TiF4 on hydroxylated α-quartz SiO2(0001) with 9.7 geminal (Q2) silanols per nm², non-dissociative adsorption, θ = 0.70 nm⁻² | ωB97M-V//r2SCAN+rVV10 (remark: the same calculation in r2SCAN+rVV10 missed its lab check) | E_ads (negative for stable adsorption) -0.87 eV